Formula & Symmetry & System & Method & Computed electronic band gap [eV] \\
\hline
rhombohedral Ga2InB2Sb5 & R3m & (11-20) facet, thickness t = 8.2 Å & HSE06 & 0.74 \\
monoclinic B3NPAs & Cm & - & r2SCAN & 0.00 \\
orthorhombic Hf3CP & Cmcm & - & HSEsol & 0.00 \\
monoclinic Ga4NP2As & Cm & (0 1 0) facet, thickness t = 7.4 Å & HSE06 & 2.30 \\